{"formula": "(101) face of α-cristobalite (SiO2) bearing 4.9 silicon–hydrogen bonds per square nanometer", "case": "reaction HfCl4 → HfCl3* + Cl* (opening one of the surface's Si-O bonds), A = 1.63 nm² per cell", "xc": "optB88-vdW//r2SCAN+rVV10", "remark": "not checked against measurements", "energy change of reaction from isolated reactants to adsorbed products [eV]": 0.56}
{"formula": "reaction Ru(CH2CHCH2)2(cod)* → Ru(CH2CHCH2)(CH2CHCH)(cod)* + H* on Ru(0001)", "case": "cod: 1,5-cyclooctadiene", "xc": "RPBE//rev-vdW-DF2", "remark": "this method puts whole depositions too far uphill", "reaction energy with each species adsorbed separately [eV]": -1.27}
{"formula": "bare Mo(110)", "case": "reaction AlMe2(OiPr) → AlMe(OiPr)* + Me* (dissociative adsorption), 1.12 nm² cell", "xc": "r2SCAN+rVV10", "remark": "not checked against measurements", "reaction energy with the separated reactants as the zero of energy, to the product [eV]": -3.26, "E(product, best site found) − E(separated reactants) [eV]": -3.45}
{"formula": "elementary step Ta(CH3)2Cl* + * → Ta(CH3)2* + Cl* on TaSi2(10-12) with Si termination", "xc": "optB88-vdW//rev-vdW-DF2", "remark": "this method puts whole depositions too far uphill; the surface itself rearranges", "reaction energy with each species adsorbed separately [eV]": 0.27}